Crystal	Symmetry	observed	Functional	Energy of formation [eV/atom]
MnRu3	P63/mmc	-	r2SCAN	-0.03
Ag40O32PbSi7	Cm	-	r²SCANh	-0.91
brownmillerite-type C2A	-	Ca2Al2O5 (amorphous): formation enthalpy -695 kcal/mol (298 K, glass)	HSE06	-3.13
LaNi2Rh3	P6/mmm	-	r2SCAN	-0.36
Heusler GeLiPd2	Fm-3m	-	r2SCAN	-0.58
I8InNi8O48Pb7	P1	-	r2SCAN	-0.80
NiGe8As7Te20	Cm	-	r²SCAN+rVV10	-0.01
AlF5Mn	Cmcm	-	r²SCAN+U	-3.47
Fe2HoSi2	I4/mmm	-	r2SCAN	-0.59
Hf2N3Sc	P63mc	-	r2SCAN	-2.07
BiSbSi2Te6	R3	-	r²SCAN+rVV10	-0.18
CrInO3	R3c	-	r2SCAN	-2.09
CuIn12O28V3	P1	-	r2SCAN	-1.82
HfTiRu2	P4/mmm	-	r2SCAN	-0.82
AgBa6Cu	P-31c	-	r2SCAN	-0.03
α-BaO8P2Sn	-	-	r2SCAN	-2.59
Sb3Ti5	P63/mcm	-	r²SCAN+rVV10	-0.57
C2NbTi	C2/m	-	r2SCAN	-0.84
PSbSr3	P21/c	-	r²SCAN+rVV10	-1.23
Ag7Cd4Ge4InS16	P1	-	r²SCANh	-0.46
L21 Au2InTh	-	-	PBEsol	-0.64
Co3Fe4	R-3m	-	r2SCAN	-0.11
Hf2Te	C2/m	-	r2SCAN	-0.57
C2ClY4	R-3m	-	rev-vdW-DF2	-0.88